DFT results

When B on Si's site next to a vacancy of O in α-quartz SiO2 (P3221) (charge 0, spin 1/2, about C1 symmetry, nucleus: O with 2 Si at 1.61 to 1.62 Å, 1.62 Å from the atom with the most spin, the lower in isotropic coupling's size of 2 such) is calculated with HSE06, the principal ¹⁷O hyperfine value (smallest in size) is -83.7 MHz, the principal ¹⁷O hyperfine value (middle in size) is -84.7 MHz, the principal ¹⁷O hyperfine value (largest in size) is -106 MHz and the core-polarization part of the isotropic ¹⁷O hyperfine coupling is 3.84 MHz.